Crystal; Case; Method; Remark; Result
otherwise H-covered Si(001)-2×1; "reaction SbH3(g) → SbH2* + H* (dissociative adsorption; SbH2 goes to the Ge atom and H to the Si atom) at the two atoms of one dimer (bare Si and bare Ge), 2.36 nm² cell"; transition-state theory on ωB97M-V//r²SCAN+rVV10 with a CCSD(T) cluster correction; r2SCAN+rVV10 missed its lab check on barriers; "log10 of the rate of crossing the barrier in s⁻¹ (from the gas at 1 Torr, per free site, 400 °C) 4.2; log10 of the rate of crossing the barrier in s⁻¹ (from the gas at 1 Torr, per free site, 600 °C) 3.7; log10 of the rate of crossing the barrier in s⁻¹ (from the gas at 1 Torr, per free site, 800 °C) 3.4; log10 of the rate of crossing the barrier in s⁻¹ (from the gas at 1 Torr, per free site, 1000 °C) 3.3; log10 of the rate constant of crossing the barrier in s⁻¹ (from the adsorbed state, 400 °C) 8.9; log10 of the rate constant of crossing the barrier in s⁻¹ (from the adsorbed state, 600 °C) 9.6"
clean strained Si(001)-(2×1), ε_∥ = −3.0%; "reaction SiH2Cl2(g) → SiH2Cl* + Cl* (dissociative adsorption; the two halves go to the two atoms of one dimer) at whichever two nearby dimer atoms give the lowest path (bare Si and bare Si), surface cell area 2.22 nm²"; transition-state theory on RPBE//r²SCAN+rVV10; r2SCAN+rVV10 missed its lab check on barriers; "log10 of the rate of crossing the barrier in s⁻¹ (from the gas at 1 Torr, per free site, 400 °C) -1.5; log10 of the rate of crossing the barrier in s⁻¹ (from the gas at 1 Torr, per free site, 600 °C) -0.9; log10 of the rate of crossing the barrier in s⁻¹ (from the gas at 1 Torr, per free site, 800 °C) -0.4; log10 of the rate of crossing the barrier in s⁻¹ (from the gas at 1 Torr, per free site, 1000 °C) -0.1"
noncrystalline SiO2 surface with 4.1 OH per 100 Å²; "etch step (*O)Si(OH)3 + HF(g) → *OH + SiF(OH)3(g) (HF breaking the last Si-O back bond; once the site has reacted with 2 H2O), Si site, reactant r(Si-O) = 1.61, 1.61, 1.63, 1.65 Å, rupture of the 1.63 Å bond, A_cell = 1.45 nm²"; transition-state theory on RPBE//r²SCAN+rVV10; "r2SCAN+rVV10 missed its lab check on barriers; one patch of a glass that a learned potential made; one site of one small amorphous model; the surface is metastable, as it has a lower form"; "log10 of the rate of crossing the barrier in s⁻¹ (from the gas at 1 Torr, per free site, 25 °C) -26.8; log10 of the rate of crossing the barrier in s⁻¹ (from the gas at 1 Torr, per free site, 250 °C) -14.4; log10 of the rate of crossing the barrier in s⁻¹ (from the gas at 1 Torr, per free site, 600 °C) -7.8; log10 of the rate constant of crossing the barrier in s⁻¹ (from the adsorbed state, 25 °C) -23.5; log10 of the rate constant of crossing the barrier in s⁻¹ (from the adsorbed state, 250 °C) -8.4; log10 of the rate constant of crossing the barrier in s⁻¹ (from the adsorbed state, 600 °C) -0.4"
otherwise chlorine-terminated Ge(001) 2x1 surface; reaction SiHCl3(g) → SiHCl2* + Cl* (dissociative adsorption) at the two atoms of one dimer (bare Ge and bare Ge), surface cell area 2.56 nm²; transition-state theory on rev-vdW-DF2//r²SCAN+rVV10; r2SCAN+rVV10 missed its lab check on barriers; "log10 of the rate of crossing the barrier in s⁻¹ (from the gas at 1 Torr, per free site, 300 °C) -1.6; log10 of the rate of crossing the barrier in s⁻¹ (from the gas at 1 Torr, per free site, 400 °C) -1.3; log10 of the rate of crossing the barrier in s⁻¹ (from the gas at 1 Torr, per free site, 500 °C) -1.0; log10 of the rate constant of crossing the barrier in s⁻¹ (from the adsorbed state, 300 °C) 4.9; log10 of the rate constant of crossing the barrier in s⁻¹ (from the adsorbed state, 400 °C) 5.9; log10 of the rate constant of crossing the barrier in s⁻¹ (from the adsorbed state, 500 °C) 6.7"
step-and-terrace 4H-SiC(0001) surface, H-covered, with a step height of one bilayer; reaction CH3(g) + H* → CH4(g) (abstraction by a radical) at a surface C atom at a step's edge, surface cell area 2.62 nm²; transition-state theory on rev-vdW-DF2//r²SCAN+rVV10; r2SCAN+rVV10 missed its lab check on barriers; "log10 of the rate of crossing the barrier in s⁻¹ (from the gas at 1 Torr, per free site, 1100 °C) 3.1; log10 of the rate of crossing the barrier in s⁻¹ (from the gas at 1 Torr, per free site, 1350 °C) 3.3; log10 of the rate of crossing the barrier in s⁻¹ (from the gas at 1 Torr, per free site, 1600 °C) 3.5"
hydroxylated anatase TiO2(001) with 4.7 terminal OH/nm²; reaction O-H* + HfCl4 → O-HfCl3* + HCl (first ligand exchange), surface cell area 1.28 nm²; transition-state theory on rev-vdW-DF2//r²SCAN+rVV10; "r2SCAN+rVV10 missed its lab check on barriers; a lower path may exist"; "log10 of the rate of crossing the barrier in s⁻¹ (from the gas at 1 Torr, per free site, 300 °C) 3.9; log10 of the rate of crossing the barrier in s⁻¹ (from the gas at 1 Torr, per free site, 400 °C) 3.3; log10 of the rate constant of crossing the barrier in s⁻¹ (from the adsorbed state, 100 °C) 5.7; log10 of the rate constant of crossing the barrier in s⁻¹ (from the adsorbed state, 200 °C) 7.2; log10 of the rate constant of crossing the barrier in s⁻¹ (from the adsorbed state, 300 °C) 8.2; log10 of the rate constant of crossing the barrier in s⁻¹ (from the adsorbed state, 400 °C) 8.9"
β-Si3N4(0001) with mixed NH2 (6.0 per nm²) and NH (6.0 per nm²) termination; "reaction N-Hf(NEtMe)3* + NH3 → N-Hf(NH2)(NEtMe)2* + HNEtMe (co-reactant's ligand exchange; following N-H* + Hf(NEtMe)4 → N-Hf(NEtMe)3* + HNEtMe; the grafted Hf is bonded to one NH and one NH2 of the surface), surface cell area 1.50 nm²"; transition-state theory on r²SCAN+rVV10; this method missed its lab check on barriers; "log10 of the rate of crossing the barrier in s⁻¹ (from the gas at 1 Torr, per free site, 100 °C) -0.4; log10 of the rate of crossing the barrier in s⁻¹ (from the gas at 1 Torr, per free site, 200 °C) 0.2; log10 of the rate of crossing the barrier in s⁻¹ (from the gas at 1 Torr, per free site, 300 °C) 0.6; log10 of the rate of crossing the barrier in s⁻¹ (from the gas at 1 Torr, per free site, 400 °C) 0.9; log10 of the rate constant of crossing the barrier in s⁻¹ (from the adsorbed state, 100 °C) 1.8; log10 of the rate constant of crossing the barrier in s⁻¹ (from the adsorbed state, 200 °C) 4.2"